Simulation summary

Formula & Symmetry & Theory & Volume [Å^3/atom] \\
\hline
Cd$_3$MgS$_2$Se$_2$ & R3m & DFT (r2SCAN) & 26.4 \\